When a single Cu adatom on Co(0001) with Ti in a quarter of its top layer is calculated with RPBE (remark: the added element's arrangement is assumed), the distance to the nearest Co atom (at its lowest site) is 2.43 Å, the height above the clean surface's outermost atom (at its lowest site) is 1.66 Å, the Bader charge (at its lowest site) is -0.12 e and the magnitude of its Hirshfeld spin moment (at its lowest site) is 0.03 μB.